Compound, Symmetry, System, Functional, Remark, Quadrupolar coupling constant of ⁹¹Zr [MHz]
ordered Hf0.5Zr0.5O2, Pc, "Sc_Hf-C_O associate, polar orthorhombic phase, Hf and Zr in alternate (001) planes, charge +2, spin 1/2, on the O site with 1 Hf and 2 Zr at a mean 2.11 Å, about C1 symmetry, nucleus: Zr with 7 O at 2.09 to 2.26 Å, 3.21 Å from the atom with the most spin", PBEsol on HSE06 geometries, "the sign means little, as η is near 1", 20.8
monoclinic ZrO2, P21/c, "Nb_Zr-Mg_Zr associate, charge -2, spin 1/2, about C1 symmetry, nucleus: Zr with 7 O at 2.06 to 2.28 Å, 3.44 Å from the atom with the most spin", r2SCAN on HSE06 geometries, not checked against measurements, -22.9
ZrSiO4, I41/amd, "V_O-F_O associate, charge 0, spin 1/2, about Cs symmetry, nucleus: Zr with 6 O at 2.11 to 2.27 Å and 1 F at 2.28 Å, 3.07 Å from the atom with the most spin", PBEsol on HSE06 geometries, not checked against measurements; this charge is never the stable one, -31.3